Relaxed structures from a DFT study of interstitial O at the C core of the Lomer edge dislocation in SiC (F-43m)

They can include metastable forms and reference structures, such as a clean host or a free molecule. Learned potentials proposed many of the starting structures, and made any amorphous part.

The defect in the dipole's cell (C280OSi280), relaxed in r2SCAN:
561
Lattice="15.3561 -15.482 -1.5404 15.3562 15.482 1.5401 0 0 12.3218" pbc="T T T"
Si 15.318 -13.82 0
C 13.921 -12.652 0
C 16.972 -12.724 0
Si 15.751 -9.394 0.001
Si 18.83 -9.439 0
Si 12.741 -9.318 0.001
Si 9.728 -9.215 -0.002
C 14.28 -8.262 0.001
C 17.317 -8.3 0
C 20.433 -8.35 0.001
C 8.186 -8.203 -0.001
C 11.269 -8.212 0
Si 6.649 -5.167 0.001
Si 9.724 -5.167 0
Si 12.733 -5.074 0.001
Si 15.732 -4.985 0
Si 18.826 -4.94 -0.002
Si 21.977 -4.883 0.002
Si 25.139 -4.897 0.01
C 8.187 -4.181 0.001
C 5.179 -4.063 0.001
C 11.194 -4.062 0.001
C 14.162 -3.906 0.001
C 17.216 -3.854 -0.001
C 20.347 -3.782 -0.005
C 26.759 -3.795 0.002
C 23.579 -3.728 0.018
Si 7.036 -1.043 0
Si 9.333 -1.042 0.001
Si 4.179 -0.679 0.001
Si 12.189 -0.677 0
Si 1.131 -0.584 0.001
Si 15.239 -0.577 -0.001
Si 18.346 -0.506 -0.007
Si 28.742 -0.516 0
Si 21.587 -0.387 -0.017
Si 25.55 -0.369 -0.003
C 15.071 -14.906 1.541
Si 14.078 -11.564 1.54
Si 17.126 -11.63 1.541
C 18.762 -10.558 1.541
C 15.668 -10.487 1.54
C 12.68 -10.375 1.54
Si 8.187 -7.191 1.54
Si 11.271 -7.191 1.54
Si 14.29 -7.193 1.54
Si 17.328 -7.187 1.54
Si 20.436 -7.201 1.541
Si 23.546 -7.209 1.542
C 6.642 -6.182 1.541
C 9.733 -6.182 1.541
C 12.777 -6.12 1.541
C 15.789 -6.077 1.54
C 18.87 -6.068 1.539
C 21.99 -6.036 1.542
Si 8.186 -3.178 1.541
Si 5.251 -3.02 1.541
Si 11.122 -3.019 1.541
Si 14.038 -2.82 1.54
Si 17.095 -2.753 1.54
Si 20.257 -2.663 1.538
Si 26.838 -2.669 1.54
Si 23.557 -2.548 1.541
C 6.771 -2.051 1.541
C 9.602 -2.051 1.541
C 3.932 -1.761 1.541
C 12.441 -1.758 1.54
C 15.46 -1.666 1.539
C 18.557 -1.606 1.536
C 28.534 -1.613 1.54
C 21.774 -1.486 1.539
C 25.324 -1.484 1.54
Si 6.235 1.435 1.541
Si 10.134 1.435 1.541
Si 3.05 1.598 1.541
Si 13.319 1.6 1.541
Si 16.409 1.668 1.541
Si 19.434 1.756 1.538
Si 27.654 1.757 1.54
Si 22.255 2.075 1.536
Si 24.836 2.08 1.538
C 8.184 2.409 1.541
C 4.781 2.656 1.541
C 11.588 2.657 1.541
C 14.753 2.762 1.541
C 17.806 2.837 1.542
C 20.701 3.04 1.539
C 26.39 3.045 1.54
C 23.543 3.313 1.537
Si 6.622 5.947 1.541
Si 9.751 5.946 1.542
Si 12.898 6.043 1.544
Si 15.972 6.097 1.549
Si 18.996 6.158 1.541
Si 22.002 6.264 1.538
C 8.188 7.111 1.542
C 11.298 7.128 1.543
C 14.41 7.185 1.546
C 17.455 7.215 1.542
C 20.463 7.269 1.54
Si 18.999 10.406 1.541
Si 12.917 10.532 1.542
Si 16.004 10.491 1.541
C 14.523 11.62 1.541
C 17.571 11.573 1.541
Si 15.319 -13.82 3.081
C 13.921 -12.652 3.081
C 16.972 -12.724 3.081
Si 15.751 -9.394 3.08
Si 18.829 -9.44 3.081
Si 12.742 -9.318 3.079
Si 9.728 -9.215 3.081
C 20.432 -8.35 3.081
C 14.28 -8.262 3.08
C 17.317 -8.299 3.081
C 8.186 -8.203 3.082
C 11.27 -8.212 3.081
Si 6.65 -5.167 3.081
Si 9.725 -5.166 3.081
Si 12.734 -5.073 3.081
Si 15.732 -4.984 3.081
Si 18.821 -4.943 3.081
Si 21.967 -4.879 3.081
Si 25.128 -4.886 3.081
C 8.187 -4.18 3.081
C 5.179 -4.063 3.081
C 11.195 -4.061 3.081
C 14.162 -3.905 3.081
C 17.214 -3.854 3.081
C 20.34 -3.787 3.081
C 26.752 -3.792 3.081
C 23.55 -3.698 3.081
Si 7.037 -1.042 3.081
Si 9.335 -1.042 3.081
Si 4.179 -0.679 3.081
Si 12.194 -0.677 3.081
Si 1.129 -0.584 3.081
Si 15.246 -0.58 3.081
Si 18.352 -0.514 3.081
Si 28.738 -0.517 3.081
Si 21.552 -0.369 3.079
Si 25.542 -0.368 3.08
C 5.898 0.376 3.081
C 10.473 0.377 3.081
C 2.801 0.514 3.081
C 13.571 0.517 3.081
C 16.659 0.58 3.081
C 19.758 0.672 3.081
C 27.331 0.671 3.08
C 22.728 1.062 3.079
C 24.365 1.063 3.079
Si 8.185 3.578 3.081
Si 4.908 3.762 3.081
Si 11.463 3.762 3.081
Si 14.602 3.854 3.081
Si 17.653 3.92 3.082
Si 20.608 4.093 3.08
Si 26.482 4.097 3.08
Si 23.544 4.278 3.079
C 6.595 4.784 3.081
C 9.775 4.783 3.081
C 12.967 4.922 3.081
C 16.061 4.997 3.082
C 19.054 5.104 3.081
C 22.014 5.261 3.08
C 25.074 5.263 3.08
Si 11.299 8.275 3.084
Si 14.403 8.295 3.082
Si 17.446 8.284 3.082
Si 20.461 8.289 3.081
C 9.752 9.436 3.086
C 12.865 9.409 3.082
C 15.946 9.398 3.082
C 18.956 9.359 3.081
Si 14.64 12.722 3.081
Si 17.693 12.658 3.081
C 16.271 13.81 3.081
C 15.074 -14.906 4.621
Si 14.081 -11.562 4.62
Si 17.128 -11.63 4.621
C 18.762 -10.558 4.621
C 15.67 -10.486 4.62
C 12.685 -10.371 4.618
Si 8.187 -7.19 4.621
Si 11.272 -7.191 4.621
Si 14.289 -7.194 4.621
Si 17.328 -7.188 4.622
Si 20.436 -7.201 4.621
Si 23.546 -7.209 4.62
C 6.641 -6.182 4.621
C 9.733 -6.181 4.621
C 12.777 -6.12 4.621
C 15.789 -6.078 4.621
C 18.869 -6.068 4.622
C 21.99 -6.036 4.62
Si 8.187 -3.178 4.621
Si 5.251 -3.02 4.621
Si 11.122 -3.019 4.621
Si 14.038 -2.82 4.621
Si 17.095 -2.753 4.622
Si 20.256 -2.664 4.623
Si 26.838 -2.669 4.621
Si 23.557 -2.547 4.62
C 6.771 -2.051 4.621
C 9.602 -2.051 4.621
C 3.931 -1.761 4.621
C 12.441 -1.758 4.621
C 15.46 -1.666 4.623
C 18.557 -1.606 4.626
C 28.534 -1.613 4.621
C 21.774 -1.486 4.621
C 25.324 -1.484 4.621
Si 6.235 1.435 4.621
Si 10.135 1.435 4.621
Si 3.05 1.598 4.621
Si 13.32 1.6 4.621
Si 16.41 1.667 4.621
Si 19.437 1.755 4.624
Si 27.655 1.757 4.621
Si 22.256 2.075 4.62
Si 24.837 2.081 4.62
C 8.184 2.409 4.621
C 4.781 2.656 4.621
C 11.588 2.656 4.621
C 14.754 2.761 4.621
C 17.808 2.835 4.622
C 20.702 3.04 4.622
C 26.391 3.046 4.62
C 23.545 3.313 4.621
Si 6.621 5.947 4.621
Si 9.75 5.946 4.621
Si 12.898 6.042 4.62
Si 15.973 6.095 4.616
Si 18.996 6.158 4.622
Si 22.002 6.264 4.622
C 8.187 7.11 4.621
C 11.299 7.126 4.621
C 14.411 7.184 4.618
C 17.455 7.214 4.621
C 20.463 7.268 4.622
Si 18.998 10.406 4.621
Si 12.913 10.534 4.621
Si 16.002 10.491 4.621
C 14.52 11.621 4.621
C 17.57 11.573 4.621
C 23.575 -3.724 6.145
Si 17.622 3.949 6.143
Si 15.325 -13.819 6.161
C 16.976 -12.723 6.161
C 13.929 -12.649 6.161
Si 15.752 -9.394 6.161
Si 18.83 -9.439 6.161
Si 12.742 -9.319 6.16
Si 9.728 -9.215 6.162
C 14.28 -8.262 6.161
C 17.317 -8.3 6.162
C 20.433 -8.35 6.161
C 8.186 -8.203 6.162
C 11.27 -8.212 6.161
Si 6.649 -5.167 6.161
Si 9.725 -5.166 6.161
Si 12.733 -5.074 6.161
Si 15.732 -4.985 6.162
Si 18.825 -4.94 6.164
Si 21.976 -4.882 6.16
Si 25.138 -4.896 6.153
C 8.187 -4.181 6.161
C 5.179 -4.063 6.161
C 11.195 -4.062 6.161
C 14.162 -3.906 6.161
C 17.216 -3.853 6.163
C 20.346 -3.782 6.166
C 26.759 -3.796 6.16
Si 7.036 -1.043 6.161
Si 9.334 -1.042 6.161
Si 4.179 -0.679 6.161
Si 12.19 -0.677 6.162
Si 1.131 -0.584 6.161
Si 15.24 -0.578 6.163
Si 18.348 -0.507 6.17
Si 28.742 -0.516 6.162
Si 21.587 -0.385 6.173
Si 25.551 -0.369 6.163
C 5.898 0.376 6.161
C 10.469 0.378 6.162
C 2.803 0.515 6.162
C 13.564 0.519 6.163
C 16.649 0.588 6.167
C 19.748 0.682 6.182
C 27.337 0.672 6.162
C 22.738 1.056 6.156
C 24.374 1.063 6.164
Si 8.183 3.578 6.161
Si 4.908 3.762 6.161
Si 11.456 3.764 6.16
Si 14.588 3.862 6.156
Si 20.612 4.082 6.168
Si 26.488 4.103 6.157
Si 23.542 4.273 6.166
C 6.595 4.785 6.161
C 9.772 4.785 6.16
C 12.958 4.926 6.159
C 16.042 5.012 6.151
C 19.053 5.1 6.163
C 22.012 5.257 6.165
C 25.073 5.26 6.162
Si 11.299 8.274 6.158
Si 14.404 8.292 6.159
Si 17.445 8.283 6.161
Si 20.46 8.289 6.162
C 9.751 9.437 6.157
C 12.865 9.407 6.16
C 15.945 9.397 6.161
C 18.955 9.359 6.161
Si 14.64 12.722 6.161
Si 17.693 12.658 6.161
C 16.271 13.81 6.161
Si 19.311 1.854 7.649
C 15.084 -14.905 7.701
Si 14.082 -11.561 7.701
Si 17.128 -11.63 7.702
C 18.763 -10.558 7.702
C 15.671 -10.486 7.701
C 12.685 -10.372 7.701
Si 8.187 -7.19 7.701
Si 11.272 -7.191 7.701
Si 14.289 -7.194 7.701
Si 17.328 -7.188 7.702
Si 20.438 -7.201 7.702
Si 23.548 -7.209 7.701
C 6.641 -6.182 7.701
C 9.733 -6.181 7.701
C 12.777 -6.12 7.701
C 15.789 -6.079 7.702
C 18.872 -6.069 7.703
C 21.995 -6.036 7.701
Si 8.185 -3.178 7.701
Si 5.25 -3.021 7.701
Si 11.12 -3.02 7.701
Si 14.034 -2.822 7.701
Si 17.098 -2.753 7.703
Si 20.288 -2.657 7.715
Si 26.852 -2.672 7.701
Si 23.602 -2.59 7.677
C 6.769 -2.053 7.7
C 9.6 -2.051 7.701
C 3.932 -1.761 7.702
C 12.436 -1.758 7.702
C 15.452 -1.663 7.705
C 18.556 -1.587 7.718
C 21.903 -1.564 7.671
C 28.544 -1.613 7.702
C 25.345 -1.488 7.701
Si 6.235 1.435 7.701
Si 10.122 1.437 7.701
Si 3.053 1.598 7.701
Si 13.295 1.606 7.7
Si 16.359 1.69 7.694
Si 27.666 1.761 7.7
Si 22.269 2.031 7.716
Si 24.863 2.096 7.694
C 8.182 2.409 7.701
C 4.782 2.656 7.702
C 11.575 2.659 7.701
C 14.723 2.774 7.699
C 17.733 2.893 7.679
C 20.7 3.011 7.715
C 26.408 3.058 7.694
C 23.539 3.3 7.705
Si 6.621 5.947 7.701
Si 9.749 5.947 7.701
Si 12.894 6.043 7.7
Si 15.969 6.096 7.697
Si 18.992 6.158 7.701
Si 22.001 6.265 7.703
C 8.187 7.111 7.701
C 11.296 7.129 7.7
C 14.408 7.184 7.7
C 17.452 7.214 7.701
C 20.46 7.268 7.702
Si 18.998 10.405 7.701
Si 12.917 10.531 7.701
Si 16.003 10.49 7.701
C 14.523 11.619 7.701
C 17.57 11.572 7.701
Si 15.324 -13.819 9.242
C 16.976 -12.723 9.242
C 13.928 -12.65 9.242
Si 15.752 -9.394 9.242
Si 18.83 -9.439 9.242
Si 12.742 -9.319 9.242
Si 9.728 -9.215 9.24
C 14.28 -8.262 9.242
C 17.317 -8.3 9.242
C 20.434 -8.35 9.242
C 8.186 -8.203 9.241
C 11.27 -8.212 9.241
Si 6.649 -5.167 9.241
Si 9.724 -5.166 9.241
Si 12.733 -5.074 9.242
Si 15.733 -4.985 9.242
Si 18.827 -4.941 9.242
Si 21.986 -4.884 9.242
Si 25.141 -4.896 9.242
C 8.186 -4.181 9.242
C 5.179 -4.063 9.242
C 11.194 -4.062 9.242
C 14.162 -3.906 9.242
C 17.217 -3.855 9.242
C 20.356 -3.788 9.242
C 26.764 -3.797 9.242
C 23.582 -3.72 9.242
Si 7.033 -1.045 9.242
Si 9.326 -1.044 9.242
Si 4.181 -0.679 9.242
Si 12.165 -0.677 9.242
Si 1.138 -0.584 9.242
Si 15.173 -0.572 9.242
Si 21.929 -0.556 9.244
Si 18.159 -0.495 9.243
Si 28.761 -0.516 9.242
Si 25.603 -0.363 9.241
C 5.899 0.376 9.242
C 10.453 0.379 9.242
C 2.806 0.515 9.242
C 13.525 0.524 9.242
C 16.539 0.615 9.242
C 27.365 0.673 9.241
C 19.31 0.893 9.248
C 22.897 1.003 9.238
C 24.478 1.096 9.238
Si 8.182 3.579 9.242
Si 4.908 3.762 9.242
Si 11.452 3.765 9.242
Si 14.58 3.865 9.242
Si 17.615 3.953 9.243
Si 20.602 4.083 9.242
Si 26.487 4.101 9.241
Si 23.541 4.272 9.241
C 6.595 4.785 9.242
C 9.77 4.786 9.242
C 12.953 4.929 9.242
C 16.036 5.013 9.242
C 19.046 5.101 9.242
C 22.008 5.255 9.241
C 25.072 5.259 9.241
Si 11.299 8.275 9.241
Si 14.404 8.291 9.242
Si 17.444 8.282 9.242
Si 20.459 8.289 9.242
C 9.753 9.437 9.239
C 12.867 9.406 9.241
C 15.945 9.397 9.242
C 18.954 9.359 9.242
Si 14.646 12.72 9.241
Si 17.695 12.657 9.242
C 16.275 13.81 9.242
O 20.52 0.191 9.34
C 15.074 -14.906 10.782
Si 14.08 -11.562 10.783
Si 17.127 -11.63 10.782
C 18.763 -10.558 10.782
C 15.67 -10.487 10.782
C 12.684 -10.371 10.784
Si 8.187 -7.19 10.781
Si 11.272 -7.191 10.781
Si 14.289 -7.194 10.782
Si 17.328 -7.188 10.782
Si 20.438 -7.2 10.782
Si 23.549 -7.209 10.783
C 6.641 -6.182 10.782
C 9.733 -6.181 10.782
C 12.777 -6.12 10.782
C 15.789 -6.079 10.782
C 18.872 -6.069 10.781
C 21.995 -6.037 10.783
Si 8.185 -3.179 10.782
Si 5.25 -3.021 10.782
Si 11.12 -3.02 10.783
Si 14.034 -2.822 10.783
Si 17.098 -2.752 10.782
Si 20.293 -2.657 10.769
Si 26.853 -2.672 10.782
Si 23.605 -2.594 10.809
C 6.769 -2.053 10.783
C 9.599 -2.051 10.782
C 3.933 -1.761 10.782
C 12.436 -1.758 10.782
C 15.451 -1.663 10.779
C 18.554 -1.587 10.768
C 21.919 -1.575 10.813
C 28.545 -1.613 10.781
C 25.347 -1.489 10.781
Si 6.235 1.435 10.782
Si 10.121 1.437 10.783
Si 3.053 1.598 10.782
Si 13.294 1.607 10.784
Si 16.357 1.691 10.791
Si 27.665 1.761 10.783
Si 19.297 1.862 10.84
Si 22.263 2.027 10.76
Si 24.859 2.096 10.786
C 8.182 2.409 10.783
C 4.782 2.656 10.782
C 11.574 2.66 10.783
C 14.721 2.775 10.786
C 17.724 2.901 10.81
C 20.694 3.01 10.768
C 26.406 3.057 10.788
C 23.534 3.298 10.775
Si 6.622 5.947 10.782
Si 9.749 5.947 10.783
Si 12.894 6.044 10.784
Si 15.969 6.097 10.787
Si 18.991 6.158 10.783
Si 22.001 6.265 10.779
C 8.187 7.111 10.782
C 11.296 7.129 10.783
C 14.408 7.184 10.784
C 17.452 7.214 10.783
C 20.46 7.268 10.781
Si 18.999 10.405 10.782
Si 12.92 10.531 10.782
Si 16.005 10.49 10.782
C 14.525 11.619 10.782
C 17.571 11.572 10.782
C 5.898 0.376 12.322
C 10.469 0.378 12.322
C 2.803 0.514 12.322
C 13.563 0.52 12.321
C 16.647 0.589 12.317
C 19.741 0.686 12.304
C 27.336 0.672 12.321
C 22.736 1.055 12.322
C 24.372 1.063 12.316
Si 8.183 3.579 12.323
Si 4.908 3.762 12.323
Si 11.456 3.765 12.324
Si 14.587 3.863 12.328
Si 17.618 3.954 12.345
Si 20.61 4.082 12.315
Si 26.487 4.102 12.325
Si 23.541 4.272 12.314
C 6.595 4.785 12.323
C 9.772 4.785 12.324
C 12.957 4.928 12.325
C 16.039 5.015 12.335
C 19.052 5.101 12.322
C 22.011 5.257 12.317
C 25.072 5.26 12.319
Si 11.3 8.275 12.324
Si 14.405 8.292 12.325
Si 17.445 8.283 12.323
Si 20.46 8.289 12.322
C 9.754 9.437 12.325
C 12.867 9.407 12.324
C 15.946 9.397 12.323
C 18.955 9.359 12.322
Si 14.647 12.721 12.323
Si 17.696 12.657 12.322
C 16.275 13.81 12.322
